DFT (r2SCAN) predicts that NaLi2MoO4 (I-42m, no. 121) (using the NaLi2CrO4 cell parameters) has an electronic density of states near the Fermi level (within about 0.2 eV) of 0.174 states/eV per atom, a degree of spin polarisation around EF of 99.99 % and a highest spin magnetic moment among all atomic sites of 0.777 Bohr magnetons.
DFT (r2SCAN) gives Ti5Al2C2N (R-3m, no. 166) an electronic density of states near the Fermi level (within about 0.2 eV) of 0.393 states/eV per atom.
hybrid DFT (HSE06) gives Y2AuZn (Fm-3m, no. 225) an electronic density of states near the Fermi level (within about 0.2 eV) of 0.476 states/eV per atom and an avg. Fermi velocity vF of 6.684 10⁵ m/s.
mBEEF gives Pt3CuAl2 (P3m1) an electronic density of states near the Fermi level (within about 0.2 eV) of 0.421 states/eV per atom.
SCAN+rVV10 predicts that NbSn2S2Se4 (P3m1) has an electronic density of states near the Fermi level (within about 0.2 eV) of 0.551 states/eV per atom.
DFT (r2SCAN) predicts that Ru3Pt2Ni (P3m1, no. 156) has an electronic density of states near the Fermi level (within about 0.2 eV) of 1.207 states/eV per atom.
hybrid DFT (HSE06) predicts that AgLa2O3H (Immm, no. 71) has an electronic density of states near the Fermi level (within about 0.2 eV) of 0.075 states/eV per atom.
N12 gives Co3RhNi2 (P3m1, no. 156) an electronic density of states near the Fermi level (within about 0.2 eV) of 1.346 states/eV per atom, a degree of spin polarisation around EF of -46.60 % and a highest spin magnetic moment among all atomic sites of 1.668 Bohr magnetons.